DFT results

Co2CrMo (P4/mmm) was studied in r2SCAN, where its average volume of molybdenum atoms by Bader partitioning equals 14.2 Å^3, its average volume of chromium atoms by Bader partitioning equals 10.4 Å^3 and its average volume of cobalt atoms by Bader partitioning equals 12.2 Å^3.

Ba3ScBi3 (Cmce) was studied in r2SCAN shifted to the HSE06 gap + spin-orbit coupling, where its n (E ∥ a, λ = 589 nm) equals 3.36, its b-axis refractive index at 589 nm equals 3.71 and its RI at 589 nm (along c) equals 3.65.